First-principles data

Compound  Symmetry  System  Method  Remark  Result
Ga2O3 (amorphous)  -  Ga atom (bonded to 4 O; 2.62 Å from the defect) at an O vacancy holding one H (charge +1; as H on metal; the missing O was bonded to 3 Ga; nearest metals Ga at 1.9 Å, Ga at 2.2 Å, Ga at 2.6 Å, Ga at 2.7 Å and Ga at 2.9 Å)  LAK on r2SCAN geometries  such values missed their lab check; a learned potential made the glass  ⁷¹Ga quadrupole coupling C_Q (eQV_zz/h) 28.0 MHz
hafnium diboride  P6/mmm, No. 191  fluorine trapped by the hafnium vacancy, F coordination: 6 B + 2 Hf  r²SCAN  -  net Bader charge of fluorine -0.76 e; volume of the F atom's Bader basin 9.1 Å3
the reactant complex of the gas-phase ligand exchange SiH3OCH3 + AlH3 → SiH4 + AlH2(CH3O)  -  singlet  ωB97X-D3(BJ)  -  Si–O distance (bond broken in the reaction) 1.70 angstrom; Mayer bond order (MBO) of the Si–O bond cleaved during the reaction 0.88; Al–H distance (bond broken in the reaction) 1.61 angstrom; Mayer bond order (MBO) of the Al–H bond cleaved during the reaction 0.89; r(Si–H) for the bond made in the reaction 2.75 angstrom; MBO(Si–H) for the bond formed during the reaction 0.07
rutile titanium dioxide  P42/mnm, No. 136  Ni-for-Ti substitution (NiTi), charge +1, spin 1/2, about C1 symmetry, nucleus: O with 3 Ti at 1.89 to 2.05 Å, 2.78 Å from the atom with the most spin, mean of 2 alike  HSE06  this charge is never the stable one; the ground state is unsure  smallest-magnitude principal value of the ¹⁷O hyperfine tensor -0.45 MHz; ¹⁷O principal hyperfine coupling constant (middle by magnitude) -0.67 MHz; largest-magnitude principal value of the ¹⁷O hyperfine tensor -12.4 MHz; core correction A1c to the ¹⁷O Fermi-contact hyperfine coupling 3.16 MHz